Simulation summary

Compound & Space group & System & Method & Ionization energy [eV] \\
\hline
CsCuF$_{3}$(1 0 1) & P4/mbm & thickness t = 8.4 Å & r2SCAN & 6.04 \\